Simulation summary

compound; space group; system; theory; remark; result
CaGe₄O₉; C2; Al_Ge center, 4c site (0.22, 0.29, 0.32); r²SCAN with HSE06 band edges; further charges may be stable; "acceptor level (0/1−) above Ev 1.24 eV; acceptor level (0/1−) below Ec 3.93 eV"
LaTa3O9; C2/m; O vacancy, site 4i at 0.32 0 0.0; HSE; further charges may be stable; "double donor level (2+/1+) above Ev 3.79 eV; double donor level (2+/1+) below Ec 0.00 eV; donor level (1+/0) above Ev 3.79 eV; donor level (1+/0) below Ec 0.00 eV"